{"formula": "In2PtLi", "sg": "No. 225", "case": "neutral lithium vacancy, pure-element reservoirs, 32-atom supercell", "xc": "PBEsol", "remark": "doubtful", "formation enthalpy [eV]": 0.47}
{"formula": "Sc3LaH4I8", "sg": "No. 44", "xc": "LDA", "mh* (harmonic average over directions) [m_e]": 1.491}
{"formula": "PdLiKCl6", "sg": "No. 149", "case": "(11-20) face, 9.4 Å thick layer", "xc": "optB88-vdW", "IP [eV]": 7.40}
{"formula": "URuB4", "sg": "Cmmm", "case": "(010) surface, 4.7 Å film", "xc": "PBEsol+SOC", "calculated band-gap energy [eV]": 0.00}
{"formula": "FeInZn3O6", "sg": "No. 160", "case": "neutral copper interstitial, pure-element reservoirs, 33-atom supercell", "xc": "HSE06", "remark": "not the ground state; doubtful: it includes the strain energy of another functional's geometry", "formation enthalpy [eV]": 4.17}
{"formula": "Y5Zn2Bi", "sg": "I4/mcm", "xc": "LDA", "electronic DOS in a window of about ±0.4 eV centered on the Fermi energy [states/eV per atom]": 1.008}
{"formula": "Hf3S4Se2", "sg": "No. 157", "case": "neutral sulfur self-interstitial, pure-element reservoirs, 27-atom supercell", "xc": "HSE06+D3(BJ)", "remark": "doubtful: it includes the strain energy of another functional's geometry", "formation enthalpy [eV]": 1.07}
{"formula": "CuCo4Sc5", "sg": "No. 123", "case": "(101) face, 12.0 Å thick layer", "xc": "HSE12s", "remark": "doubtful: it includes the strain energy of another functional's geometry", "surface formation energy [J/m²]": 2.14}
{"formula": "Bi2AsS2", "sg": "No. 12", "case": "(010) face, 6.1 Å thick layer", "xc": "PBEsol", "surface formation energy [J/m²]": 0.66}
{"formula": "CaBa3", "sg": "No. 225", "case": "neutral calcium self-interstitial, supercell size: 32 atoms", "xc": "r2SCAN-L", "electronic DOS in a window of about ±0.4 eV centered on the Fermi energy [states/eV per atom]": 1.532}
{"formula": "HfGe3O8", "sg": "P2/m", "case": "neutral O vacancy (site 2 of 4), 48-atom cell, from the pure elements", "xc": "r2SCAN+D3(BJ)-ATM", "formation enthalpy [eV]": 5.27}
{"formula": "Bi2LiNa4Cs", "sg": "No. 156", "xc": "PBEsol", "C44 [GPa]": 4.63, "max. Γ phonon freq. (computed cell) [cm⁻¹]": 212.5, "ΔH_mix relative to CsNa5Bi2 (P3m1) and CsLi5Bi2 (P3m1) [meV atom⁻¹]": 27.42, "Poisson's ratio (Voigt–Reuss–Hill average)": 0.298, "longitudinal wave velocity of the polycrystalline aggregate [km s⁻¹]": 2.309, "S-wave velocity of the polycrystalline material [km s⁻¹]": 1.239}
{"formula": "Nb2SSe3", "sg": "No. 187", "case": "neutral nitrogen interstitial, pure-element reservoirs, 36-atom supercell", "xc": "HSE06+D3(BJ)", "remark": "doubtful: it includes the strain energy of another functional's geometry", "formation enthalpy [eV]": 0.84}
{"formula": "ReW2Ni12", "sg": "I4/m", "xc": "PBEsol", "compression modulus [GPa]": 269}
{"formula": "SnGe2STe2", "sg": "No. 6", "case": "neutral hydrogen interstitial, pure-element reservoirs, 24-atom supercell", "xc": "PET-MAD-S 1.6 (machine-learned potential)", "formation enthalpy [eV]": 0.99}
{"formula": "Zn2SiO4 (zinc orthosilicate)", "sg": "No. 121", "case": "(100) face, 4.7 Å thick layer", "experiment": "bulk Zn2SiO4 (willemite, R-3): band gap 5.4 eV", "xc": "HSE06", "calculated band-gap energy [eV]": 4.42}
{"formula": "SnPd3", "sg": "No. 139", "case": "neutral hydrogen interstitial, supercell size: 32 atoms", "xc": "r²SCAN", "max. displacement of host atoms [Å]": 0.138}
{"formula": "AlAg4Mg3", "sg": "No. 166", "xc": "optPBE-vdW", "electronic DOS in a window of about ±0.4 eV centered on the Fermi energy [states/eV per atom]": 0.267}
{"formula": "EuMg2", "case": "(10-10) film, thickness: approx. 11 Å", "xc": "HSE06", "magnetic moment per atom [μB per atom]": 2.52}
{"formula": "Ba2Pt4Ga3Sn", "sg": "P-4m2", "case": "neutral He interstitial, 30-atom cell", "xc": "OFR2", "electronic DOS in a window of about ±0.4 eV centered on the Fermi energy [states/eV per atom]": 0.469}
{"formula": "Al5As3Sb2", "sg": "No. 160", "case": "(11-20) face, 4.1 Å thick layer", "xc": "HSE06", "calculated band-gap energy [eV]": 2.39}
{"formula": "TaLi7O6", "sg": "No. 146", "case": "arsenic on the lithium site (site 1 of 3), 1 out of 14", "xc": "PBEsol", "ΔE_sub [eV]": 5.53}
{"formula": "AlAgZn2Ba4", "sg": "No. 25", "xc": "r²SCAN", "mass density [g/cm^3]": 4.709, "average distance from each atom to its closest neighbor [Å]": 3.039, "cell length a [Å]": 4.701, "unit-cell parameter b [Å]": 5.255, "lattice parameter c [Å]": 11.63, "average distance between Zn and its 2 nearest neighbours [Å]": 2.603}
{"formula": "SiO2", "sg": "P1", "case": "Au substituting for Si (site 2 of 4), 1 in 8", "xc": "TASK", "total spin magnetic moment of the cell [Bohr magnetons]": 0.999, "maximum local spin moment [Bohr magnetons]": 0.559, "median of the energy distribution of optical transitions [eV]": 12.86}